Computed values

[r²SCAN+rVV10] α-cristobalite SiO2(101) with 4.9 single silanols per nm², band of the bend of OH bonded to Si (mixed with the Si-O stretch of OH bonded to Si; motion of the slab's own bonds; 4 modes per cell) at the reacting site after the step O-H* + SiMe3Cl → O-SiMe2Cl* + CH4, 1.6 nm² cell (remark: not checked against measurements; the product may have lower forms): surface-normal component of the infrared intensity per cell = 320 km/mol
[DFT-PBEsol] clean Ru(0001), band of the rock of CH3 bonded to N (mixed with the N-C stretch of CH2 bonded to N and Ru; the higher in wavenumber of 2 such; one mode per cell) at the reacting site after the step NMe2* → MeN=CH2* + H* (earlier: NMe2 is adsorbed alone), 1.0 nm² supercell (remark: not checked against measurements; the product may have lower forms): surface-normal component of the infrared intensity per cell = 0.8 km/mol
[DFT-PBEsol] Si(001)-(2×1):Cl surface (termination intact outside the sites involved), band of the Si-H stretch of SiH bonded to two Cl and Si (one mode per cell) at the reacting site after the step SiHCl3(g) → SiHCl2* + Cl* (at the two atoms of one dimer (bare Si and bare Si)), 2.4 nm² supercell (remark: not checked against measurements; the product may have lower forms): surface-normal component of the infrared intensity per cell = 0.1 km/mol
[rev-vdW-DF2] aminated monoclinic HfO2(001) with 3.8 bridging NH2 and 3.8 bridging OH per square nanometre, band of the antisymmetric N-H stretch of weakly hydrogen-bonded NH2 bonded to two Hf (one mode per cell) at the reacting site after the step N-H* + MoO2Cl2 → N-MoO2Cl* + HCl, 1.1 nm² supercell (remark: not checked against measurements; the product may have lower forms): surface-normal component of the infrared intensity per cell = 0.2 km/mol